We ran optB86b-vdW on Mg1 Sc2 Zn1 (No. 123) and found that its density of states within about 0.2 eV of the Fermi energy is 1.069 states/eV per atom. We ran r2SCAN+SOC on Ag2 In1 Mg2(100) surface (No. 127) (11.3 Å film) (remark: doubtful) and found that its density of states within about 0.2 eV of the Fermi energy is 0.304 states/eV per atom.